First-principles data

r²SCAN+rVV10 predicts that polar o-ZrO2 with 6.25% of the cations replaced by La and 1.56% of the O sites left vacant as compensation ((111) layer strained biaxially by -3%, random alloy modelled by a single Zr30La2O63 SQS, no domain walls, long axis as 1 and polarization direction as 3, fluorite taken as the nonpolar reference) (remark: not checked against measurements) has a stiffness tensor element c44 of 74 GPa, a stiffness tensor element c55 of 68 GPa and a stiffness tensor element c66 of 101 GPa.
r2SCAN meta-GGA gives polar o-ZrO2 with 6.25% of the cations replaced by Gd and 1.56% of the O sites left vacant as compensation (σ = 0, Zr30Gd2O63 SQS (one configuration), monodomain, direction 1 = longest axis, direction 3 = +P defined from the fluorite structure) (remark: not checked against measurements) a stiffness tensor element c44 of 74 GPa, a stiffness tensor element c55 of 72 GPa and a stiffness tensor element c66 of 106 GPa.